Relaxed structures from a DFT study of interstitial Au at the 30° Shockley partial in Si (Fd-3m)

They can include metastable forms and reference structures, such as a clean host or a free molecule. Learned potentials proposed many of the starting structures, and made any amorphous part.

The defect in the dipole's cell (AuSi576, charge +3), relaxed in r2SCAN:
577
Lattice="20.5541 -18.8822 0.9265 19.5229 18.8822 -0.7957 0 0 15.3992" pbc="T T T"
Si 11.993 9.029 -0.318
Si 27.564 9.825 -0.263
Si 16.496 5.888 -0.15
Si 25.379 6.67 -0.173
Si 25.359 9.021 -0.183
Si 14.235 9.802 -0.2
Si 14.271 12.168 -0.175
Si 16.545 3.531 -0.084
Si 23.219 3.531 -0.071
Si 23.167 5.885 -0.124
Si 18.721 6.665 -0.122
Si 18.705 9.023 -0.137
Si 20.928 9.805 -0.135
Si 20.941 12.163 -0.104
Si 23.158 12.95 -0.134
Si 16.509 12.95 -0.112
Si 23.199 15.307 -0.063
Si 21.01 2.742 -0.045
Si 16.573 15.311 -0.032
Si 18.812 16.108 -0.015
Si 12.372 -0.408 0.141
Si 18.903 -0.397 0.083
Si 14.545 0.392 0.069
Si 21.108 0.386 0.063
Si 25.709 -2.745 0.229
Si 12.416 -2.775 0.267
Si 28.083 -6.659 0.399
Si 10.284 -6.032 0.436
Si 10.278 -3.724 0.436
Si 30.06 -3.529 0.361
Si 30.343 -5.876 0.505
Si 8.045 -6.725 0.555
Si 5.879 -2.768 0.669
Si 5.957 -0.388 0.846
Si 33.053 -2.681 0.854
Si 3.792 0.415 0.943
Si 39.56 -0.406 1.075
Si 37.367 0.401 1.13
Au 31.019 -1.44 1.213
Si 4.069 2.768 1.168
Si 6.335 3.534 1.243
Si 33.19 -0.335 1.261
Si 6.378 5.899 1.322
Si 33.141 3.61 1.432
Si 33.139 5.951 1.484
Si 8.627 6.651 1.52
Si 30.925 2.897 1.637
Si 28.698 6.716 1.613
Si 28.685 9.055 1.634
Si 10.877 9.838 1.58
Si 9.185 -0.621 1.715
Si 10.947 2.698 1.681
Si 13.133 5.881 1.681
Si 26.501 5.897 1.741
Si 15.358 9.026 1.74
Si 24.251 9.8 1.75
Si 13.17 3.519 1.763
Si 26.541 3.543 1.793
Si 19.838 5.882 1.812
Si 15.365 6.665 1.76
Si 22.055 6.663 1.801
Si 22.035 9.018 1.788
Si 17.589 9.806 1.784
Si 24.253 12.15 1.775
Si 17.612 12.166 1.817
Si 19.839 12.952 1.829
Si 24.464 0.393 1.944
Si 17.672 2.745 1.864
Si 24.34 2.747 1.855
Si 19.89 3.525 1.869
Si 19.897 15.31 1.907
Si 22.119 16.109 1.882
Si 15.587 -0.398 2.043
Si 22.258 -0.4 1.98
Si 28.726 -0.35 1.964
Si 11.242 0.373 2.039
Si 17.793 0.391 2.005
Si 17.97 -16.11 2.104
Si 20.195 -15.319 2.083
Si 20.16 -3.535 2.114
Si 15.716 -2.752 2.13
Si 22.375 -2.754 2.12
Si 20.243 -12.96 2.159
Si 15.828 -12.154 2.211
Si 22.471 -12.18 2.173
Si 15.821 -9.805 2.235
Si 22.482 -9.82 2.202
Si 18.037 -9.025 2.198
Si 24.713 -9.047 2.247
Si 18.009 -6.671 2.184
Si 24.693 -6.687 2.222
Si 13.566 -5.904 2.245
Si 20.226 -5.891 2.173
Si 13.518 -3.55 2.193
Si 26.777 -3.547 2.219
Si 26.925 -5.904 2.3
Si 9.168 -2.879 2.327
Si 28.991 -2.778 2.33
Si 29.199 -9.848 2.403
Si 11.385 -9.064 2.351
Si 11.37 -6.726 2.373
Si 30.826 0.701 2.397
Si 31.461 -6.661 2.481
Si 6.941 -5.955 2.498
Si 6.961 -3.615 2.546
Si 33.719 -5.937 2.68
Si 7.258 0.372 2.696
Si 33.846 -3.588 2.835
Si 36.079 -2.775 2.86
Si 2.725 -0.404 2.86
Si 0.534 0.402 2.919
Si 36.314 -0.413 3.066
Si 34.169 0.454 3.226
Si 7.479 2.711 3.152
Si 34.219 2.818 3.337
Si 32.03 6.716 3.429
Si 9.747 3.438 3.538
Si 29.798 3.711 3.549
Si 9.751 5.828 3.479
Si 29.789 6.023 3.547
Si 11.993 9.029 3.535
Si 11.986 6.649 3.579
Si 27.58 9.81 3.585
Si 14.311 2.739 3.729
Si 27.651 2.773 3.72
Si 16.49 5.883 3.701
Si 23.177 5.884 3.724
Si 18.717 6.663 3.728
Si 25.389 6.674 3.673
Si 18.705 9.022 3.712
Si 25.366 9.025 3.664
Si 14.235 9.799 3.658
Si 20.928 9.806 3.715
Si 14.265 12.163 3.693
Si 20.947 12.165 3.744
Si 16.505 12.946 3.747
Si 23.168 12.952 3.714
Si 21.018 2.743 3.803
Si 16.538 3.525 3.768
Si 23.227 3.529 3.778
Si 23.221 15.311 3.782
Si 18.944 -0.395 3.921
Si 25.495 -0.399 3.925
Si 14.432 0.389 3.95
Si 21.149 0.389 3.902
Si 27.667 0.408 3.907
Si 16.594 15.305 3.854
Si 18.819 16.106 3.855
Si 21.282 -16.113 4.005
Si 23.521 -15.32 4.024
Si 19.043 -2.75 4.029
Si 12.22 -0.426 4.047
Si 16.906 -15.295 4.056
Si 23.578 -12.96 4.103
Si 16.927 -12.943 4.122
Si 19.145 -12.165 4.093
Si 19.146 -9.809 4.122
Si 21.368 -9.033 4.124
Si 21.342 -6.677 4.107
Si 16.897 -5.892 4.109
Si 23.567 -5.902 4.135
Si 16.836 -3.538 4.054
Si 23.485 -3.546 4.075
Si 12.409 -2.771 4.123
Si 25.695 -2.747 4.127
Si 25.819 -12.187 4.164
Si 12.506 -9.833 4.248
Si 25.84 -9.82 4.186
Si 14.711 -9.028 4.169
Si 14.686 -6.679 4.159
Si 28.08 -9.043 4.301
Si 28.08 -6.665 4.254
Si 10.242 -5.913 4.292
Si 10.22 -3.552 4.299
Si 30.319 -3.478 4.285
Si 8.043 -6.725 4.406
Si 30.322 -5.858 4.36
Si 5.921 -2.788 4.51
Si 6.138 -0.426 4.633
Si 32.614 -2.738 4.661
Si 3.93 0.395 4.746
Si 30.915 0.619 4.805
Si 32.973 -0.409 5.049
Si 39.514 -0.408 4.968
Si 37.324 0.402 5.042
Si 4.088 2.759 5.008
Si 6.349 3.523 5.077
Si 6.386 5.891 5.163
Si 33.135 3.633 5.277
Si 33.139 5.966 5.339
Si 30.933 2.884 5.397
Si 8.631 6.648 5.366
Si 10.873 9.837 5.433
Si 10.919 2.684 5.545
Si 13.124 5.87 5.535
Si 28.696 6.719 5.51
Si 28.685 9.057 5.506
Si 13.154 3.503 5.617
Si 26.536 3.549 5.645
Si 26.496 5.902 5.597
Si 15.359 6.654 5.613
Si 22.057 6.663 5.646
Si 15.357 9.016 5.592
Si 22.035 9.017 5.635
Si 17.589 9.799 5.635
Si 24.25 9.797 5.598
Si 24.25 12.146 5.628
Si 28.967 -0.372 5.735
Si 17.677 2.746 5.709
Si 24.336 2.748 5.713
Si 19.893 3.527 5.716
Si 19.84 5.882 5.658
Si 17.616 12.159 5.666
Si 19.845 12.948 5.677
Si 22.136 16.109 5.728
Si 15.622 -0.398 5.847
Si 17.819 0.393 5.825
Si 24.422 0.395 5.845
Si 19.915 15.306 5.76
Si 20.191 -15.315 5.943
Si 22.228 -0.401 5.86
Si 17.966 -16.11 5.97
Si 20.241 -12.956 6.014
Si 22.469 -12.173 6.027
Si 18.007 -6.671 6.038
Si 20.224 -5.893 6.026
Si 13.523 -3.554 6.041
Si 20.154 -3.537 5.97
Si 15.719 -2.753 5.97
Si 22.366 -2.755 5.98
Si 11.087 0.354 5.986
Si 15.829 -12.149 6.06
Si 15.821 -9.801 6.088
Si 22.486 -9.812 6.053
Si 18.037 -9.024 6.051
Si 24.719 -9.036 6.099
Si 24.707 -6.672 6.074
Si 13.57 -5.907 6.087
Si 26.94 -5.885 6.15
Si 26.901 -3.519 6.063
Si 29.142 -2.706 6.14
Si 11.385 -9.067 6.177
Si 11.373 -6.73 6.173
Si 29.199 -9.852 6.252
Si 31.445 -6.664 6.324
Si 9.143 -2.869 6.303
Si 6.935 -5.957 6.351
Si 6.945 -3.62 6.424
Si 33.69 -5.903 6.523
Si 33.728 -3.534 6.609
Si 7.095 0.401 6.646
Si 35.996 -2.766 6.682
Si 2.791 -0.404 6.66
Si 0.598 0.402 6.732
Si 36.16 -0.403 6.94
Si 9.143 -0.618 6.958
Si 7.451 2.729 7.022
Si 33.949 0.419 7.057
Si 34.163 2.783 7.179
Si 9.745 5.833 7.332
Si 32.026 6.725 7.283
Si 9.732 3.446 7.394
Si 29.845 3.553 7.398
Si 29.827 5.912 7.397
Si 11.982 6.649 7.431
Si 11.991 9.027 7.383
Si 27.565 9.824 7.435
Si 16.497 5.884 7.55
Si 25.378 6.672 7.526
Si 25.359 9.022 7.515
Si 14.231 9.807 7.499
Si 14.259 12.175 7.522
Si 14.324 2.738 7.575
Si 27.654 2.767 7.563
Si 16.545 3.529 7.616
Si 23.218 3.533 7.629
Si 23.167 5.886 7.575
Si 18.722 6.663 7.577
Si 18.707 9.02 7.562
Si 20.93 9.802 7.565
Si 20.944 12.16 7.595
Si 16.501 12.95 7.586
Si 23.162 12.948 7.565
Si 23.208 15.306 7.637
Si 25.617 -0.397 7.738
Si 27.827 0.42 7.658
Si 21.009 2.743 7.654
Si 16.56 15.31 7.666
Si 18.804 16.106 7.684
Si 21.298 -16.112 7.849
Si 12.372 -0.408 7.84
Si 18.899 -0.396 7.783
Si 14.544 0.392 7.768
Si 21.103 0.389 7.764
Si 16.865 -15.316 7.908
Si 23.535 -15.321 7.865
Si 23.585 -12.961 7.947
Si 19.133 -12.174 7.945
Si 16.822 -3.536 7.906
Si 23.516 -3.538 7.912
Si 19.028 -2.751 7.88
Si 25.744 -2.748 7.95
Si 16.91 -12.957 7.974
Si 25.826 -12.192 8.009
Si 19.144 -9.815 7.972
Si 25.844 -9.823 8.033
Si 14.704 -9.031 8.021
Si 21.368 -9.034 7.974
Si 14.675 -6.681 8.012
Si 21.347 -6.675 7.956
Si 16.886 -5.891 7.961
Si 23.573 -5.896 7.982
Si 12.416 -2.775 7.965
Si 12.489 -9.813 8.101
Si 28.082 -9.042 8.15
Si 28.083 -6.662 8.103
Si 10.285 -6.032 8.135
Si 10.278 -3.724 8.135
Si 30.325 -3.451 8.146
Si 30.319 -5.841 8.207
Si 8.046 -6.725 8.254
Si 5.886 -2.769 8.368
Si 32.596 -2.72 8.534
Si 5.964 -0.389 8.544
Si 3.8 0.415 8.64
Si 39.558 -0.409 8.77
Si 37.364 0.397 8.826
Si 4.072 2.768 8.867
Si 6.337 3.534 8.943
Si 32.817 -0.38 8.989
Si 6.38 5.898 9.021
Si 33.115 3.609 9.141
Si 33.133 5.949 9.187
Si 8.627 6.65 9.22
Si 28.695 6.721 9.315
Si 28.684 9.059 9.334
Si 10.874 9.837 9.28
Si 9.186 -0.621 9.414
Si 10.947 2.698 9.381
Si 30.907 2.871 9.363
Si 13.134 5.88 9.38
Si 26.499 5.899 9.44
Si 15.358 9.024 9.433
Si 24.251 9.8 9.449
Si 13.17 3.518 9.463
Si 26.54 3.546 9.49
Si 19.838 5.882 9.512
Si 15.365 6.663 9.458
Si 22.055 6.664 9.501
Si 22.036 9.018 9.488
Si 17.589 9.804 9.482
Si 24.255 12.149 9.475
Si 17.613 12.164 9.51
Si 19.84 12.95 9.525
Si 24.46 0.393 9.64
Si 17.672 2.745 9.564
Si 24.34 2.748 9.552
Si 19.89 3.526 9.569
Si 19.903 15.308 9.597
Si 22.123 16.108 9.577
Si 15.585 -0.397 9.743
Si 22.256 -0.4 9.677
Si 28.822 -0.38 9.656
Si 11.243 0.373 9.739
Si 17.79 0.391 9.705
Si 17.969 -16.116 9.805
Si 20.193 -15.319 9.783
Si 20.155 -3.537 9.808
Si 15.713 -2.752 9.829
Si 22.368 -2.755 9.807
Si 20.242 -12.96 9.859
Si 15.821 -12.156 9.912
Si 22.471 -12.179 9.873
Si 15.818 -9.807 9.936
Si 22.485 -9.818 9.902
Si 18.034 -9.027 9.898
Si 24.717 -9.042 9.946
Si 18.007 -6.673 9.883
Si 24.701 -6.68 9.922
Si 13.565 -5.902 9.945
Si 20.225 -5.893 9.871
Si 13.516 -3.549 9.894
Si 26.886 -3.531 9.912
Si 26.932 -5.893 9.999
Si 9.17 -2.88 10.027
Si 29.113 -2.708 9.994
Si 30.886 0.61 9.971
Si 29.199 -9.851 10.102
Si 11.382 -9.059 10.052
Si 11.369 -6.722 10.073
Si 31.449 -6.664 10.163
Si 6.942 -5.955 10.197
Si 6.964 -3.616 10.247
Si 33.698 -5.91 10.364
Si 33.742 -3.545 10.444
Si 7.26 0.371 10.397
Si 36.014 -2.775 10.523
Si 2.733 -0.405 10.553
Si 0.545 0.402 10.606
Si 36.294 -0.421 10.742
Si 34.126 0.383 10.831
Si 7.48 2.71 10.852
Si 34.202 2.765 11.014
Si 32.024 6.723 11.126
Si 9.748 3.438 11.238
Si 29.788 3.716 11.249
Si 9.752 5.828 11.178
Si 29.785 6.025 11.249
Si 11.993 9.027 11.23
Si 11.987 6.648 11.279
Si 14.234 9.801 11.347
Si 27.579 9.812 11.287
Si 14.311 2.739 11.429
Si 27.645 2.772 11.416
Si 16.49 5.884 11.4
Si 23.176 5.885 11.423
Si 18.717 6.664 11.428
Si 25.388 6.676 11.372
Si 18.704 9.023 11.411
Si 25.365 9.027 11.365
Si 20.928 9.806 11.414
Si 14.265 12.167 11.365
Si 20.947 12.165 11.442
Si 16.504 12.947 11.436
Si 23.167 12.952 11.413
Si 27.678 0.406 11.543
Si 21.017 2.744 11.501
Si 16.538 3.526 11.468
Si 23.226 3.53 11.475
Si 16.581 15.307 11.506
Si 23.221 15.311 11.481
Si 18.812 16.106 11.531
Si 18.941 -0.395 11.619
Si 25.504 -0.397 11.61
Si 21.145 0.389 11.598
Si 21.286 -16.113 11.701
Si 16.886 -15.314 11.749
Si 23.524 -15.319 11.722
Si 19.042 -2.75 11.725
Si 12.219 -0.425 11.748
Si 14.432 0.389 11.651
Si 16.918 -12.956 11.819
Si 23.58 -12.959 11.801
Si 19.137 -12.173 11.791
Si 19.142 -9.815 11.82
Si 21.365 -9.037 11.822
Si 21.34 -6.679 11.805
Si 16.896 -5.892 11.808
Si 23.565 -5.903 11.83
Si 16.835 -3.538 11.753
Si 23.483 -3.546 11.75
Si 12.409 -2.77 11.824
Si 25.69 -2.748 11.774
Si 25.82 -12.186 11.863
Si 12.504 -9.829 11.947
Si 25.842 -9.819 11.884
Si 14.71 -9.027 11.868
Si 14.686 -6.678 11.859
Si 28.084 -6.664 11.948
Si 28.082 -9.042 11.999
Si 10.241 -5.911 11.994
Si 30.324 -5.848 12.046
Si 10.22 -3.551 12.001
Si 30.324 -3.462 11.98
Si 8.043 -6.724 12.108
Si 5.921 -2.788 12.21
Si 6.137 -0.426 12.333
Si 32.611 -2.731 12.359
Si 3.929 0.395 12.445
Si 30.924 0.602 12.433
Si 39.526 -0.41 12.647
Si 32.982 -0.406 12.721
Si 37.342 0.401 12.703
Si 4.088 2.759 12.707
Si 6.349 3.523 12.776
Si 33.128 3.625 12.949
Si 6.387 5.892 12.862
Si 33.136 5.959 13.026
Si 30.931 2.859 13.076
Si 8.631 6.648 13.065
Si 10.876 9.835 13.129
Si 10.919 2.685 13.246
Si 13.124 5.871 13.234
Si 28.694 6.721 13.21
Si 28.685 9.058 13.208
Si 13.155 3.504 13.317
Si 26.532 3.553 13.336
Si 26.494 5.904 13.296
Si 15.359 6.658 13.31
Si 22.057 6.663 13.347
Si 15.356 9.021 13.285
Si 22.034 9.017 13.336
Si 17.589 9.802 13.333
Si 24.25 9.797 13.299
Si 24.249 12.147 13.329
Si 28.959 -0.361 13.396
Si 17.677 2.746 13.409
Si 24.334 2.748 13.41
Si 19.894 3.527 13.416
Si 19.84 5.883 13.358
Si 17.615 12.163 13.36
Si 19.843 12.951 13.374
Si 19.905 15.31 13.447
Si 22.129 16.11 13.422
Si 15.622 -0.398 13.548
Si 17.819 0.393 13.526
Si 24.421 0.394 13.527
Si 20.192 -15.315 13.636
Si 22.227 -0.402 13.553
Si 17.97 -16.112 13.656
Si 20.241 -12.957 13.71
Si 22.468 -12.175 13.724
Si 18.035 -9.026 13.749
Si 18.006 -6.672 13.737
Si 20.223 -5.893 13.724
Si 13.525 -3.554 13.742
Si 20.154 -3.538 13.663
Si 26.824 -3.53 13.721
Si 15.722 -2.753 13.671
Si 22.366 -2.756 13.663
Si 11.086 0.354 13.687
Si 15.826 -12.153 13.755
Si 15.819 -9.804 13.785
Si 22.483 -9.815 13.751
Si 24.715 -9.04 13.797
Si 24.7 -6.679 13.771
Si 13.571 -5.907 13.787
Si 26.932 -5.891 13.84
Si 29.03 -2.71 13.762
Si 11.385 -9.066 13.877
Si 11.374 -6.729 13.874
Si 29.2 -9.852 13.95
Si 31.455 -6.665 14.003
Si 9.142 -2.869 14.004
Si 6.934 -5.956 14.053
Si 6.943 -3.619 14.125
Si 33.708 -5.933 14.213
Si 33.79 -3.574 14.23
Si 7.091 0.401 14.348
Si 36.039 -2.77 14.358
Si 2.787 -0.403 14.358
Si 0.592 0.401 14.427
Si 36.219 -0.403 14.606
Si 9.141 -0.617 14.658
Si 34.044 0.467 14.652
Si 7.449 2.729 14.722
Si 34.185 2.818 14.849
Si 9.744 5.834 15.032
Si 32.03 6.717 14.976
Si 9.732 3.446 15.094
Si 29.842 3.542 15.073
Si 29.83 5.906 15.092
Si 11.983 6.65 15.13
Si 27.809 0.432 15.323
Si 14.325 2.739 15.275
Si 27.646 2.775 15.256
Si 25.602 -0.393 15.426
Si 21.296 -16.113 15.546
Si 16.885 -15.302 15.597
Si 23.533 -15.322 15.563
Si 23.585 -12.961 15.645
Si 19.139 -12.169 15.642
Si 16.828 -3.536 15.606
Si 23.493 -3.539 15.607
Si 19.035 -2.751 15.579
Si 16.919 -12.947 15.669
Si 25.826 -12.193 15.708
Si 19.145 -9.811 15.67
Si 25.842 -9.823 15.732
Si 14.705 -9.033 15.72
Si 21.368 -9.033 15.673
Si 14.676 -6.682 15.712
Si 21.345 -6.675 15.655
Si 16.887 -5.891 15.66
Si 23.571 -5.898 15.68
Si 12.49 -9.818 15.799
Si 28.081 -9.042 15.848
